When interstitial Rh in amorphous HfSiO4 (q = +1, cell-to-cell mean) is calculated with DFT-r2SCAN (remark: a learned potential made the glass), the Bader charge of Rh (at the transition state of migration) is 0.68 e, the net spin moment (at the transition state of migration) is 2 μB, the distance from Rh to its nearest atom (at the transition state of migration) is 2.12 Å and the strain energy of the glass (at the transition state of migration) is 0.85 eV.

When interstitial Rh in amorphous Ir45Ta55 (relaxation started from the biggest holes in the network, averaged over sites) is calculated with DFT-r2SCAN (remark: a learned potential made the glass), the Bader charge of Rh (at the easiest hop's saddle) is -0.93 e, the Bader volume of Rh (at the easiest hop's saddle) is 17.3 Å³, the magnetic moment of Rh (at the easiest hop's saddle) is 0.0 μB and the distance from Rh to its nearest atom (at the easiest hop's saddle) is 2.49 Å.

We ran r2SCAN on r2SCAN+rVV10 geometries on a surface Rh atom (bonded to H and 9 Rh, and to Si of the adsorbate; 0.1 Å above the adsorbate-free surface's top heavy atom; one of 4 alike) beside reacted Si2H6 (split into H2Si2 (on Rh) and 4 × H (on Rh)) on bare Rh(111) (coverage 1.01 per nm²) (remark: other products may be lower) and found that its Bader charge of Rh (ground state) is -0.31 e, its Bader charge of Rh (with the core hole, counting its charge) is -0.35 e and its range of the initial-state Rh 3d5/2 shifts over the like atoms (highest less lowest) is 0.11 eV.

When isolated Rh atom on defective free-standing ML GaSe (one V_Se, upper face) (adsorption from the upper side, relaxed) is calculated with r2SCAN+rVV10, the Bader charge of Rh is -0.46 e, the Hirshfeld moment of Rh is 0.58 μB, the net spin moment is 1 μB and the shortest Rh-Ga distance is 2.37 Å.

When an extra Rh atom in amorphous Cu50Ta50 (relaxed from the largest voids, mean over sites) is calculated with DFT-r2SCAN (remark: a learned potential made the glass), the Bader charge of Rh (at the easiest hop's saddle) is -1.01 e, the Bader volume of Rh (at the easiest hop's saddle) is 18.0 Å³, the magnetic moment of Rh (at the easiest hop's saddle) is 0.0 μB and the distance from Rh to its nearest atom (at the easiest hop's saddle) is 2.39 Å.

We ran DFT-r2SCAN on interstitial Rh in amorphous Pd80Si20 (relaxation started from the biggest holes in the network, averaged over sites) (remark: a learned potential made the glass) and found that its Bader charge of Rh (at the easiest hop's saddle) is -0.44 e, its Bader volume of Rh (at the easiest hop's saddle) is 16.5 Å³, its magnetic moment of Rh (at the easiest hop's saddle) is 0.0 μB and its distance from Rh to its nearest atom (at the easiest hop's saddle) is 2.31 Å.

When Rh_i in a-SiN:H ([H] = 20 at.%) (q = 0, cell-to-cell mean) is calculated with DFT-r2SCAN (remark: the glass is a bond-switching model; the guest binds to a flaw of the glass in some cells), the Bader charge of Rh (at the start of migration) is -0.33 e, the net spin moment (at the start of migration) is 1 μB, the distance from Rh to its nearest atom (at the start of migration) is 1.78 Å and the strain energy of the glass (at the start of migration) is 3.09 eV.

We ran DFT-r2SCAN on an Rh atom occupying an Ti site in amorphous Ti42Si8N50 (averaged over the different sites) (remark: a learned potential made the glass) and found that its Bader charge of Rh is 0.07 e, its Bader volume of Rh is 16.8 Å³, its magnetic moment of Rh is 0.1 μB and its distance from Rh to its nearest atom is 2.05 Å.